{"compound": "Pd-Cu-Sn compound Pd6Cu3Sn", "space_group": "P21/m", "method": "r²SCAN", "magnetization M [μB per atom]": 0.00}
{"compound": "Hf-Zr compound HfZr", "space_group": "Pmma", "method": "r²SCAN", "magnetization M [μB per atom]": 0.00}